| Formula | Symmetry | Theory | Remark | Mixing enthalpy with respect to Pm-3n CaPt3O4 and Pm-3n SrPt3O4 [meV per atom] |
|---|---|---|---|---|
| cubic SrCaPt6O8 | No. 200 | DFT-LDA | doubtful: it includes the strain energy of another functional's geometry | -7.191 |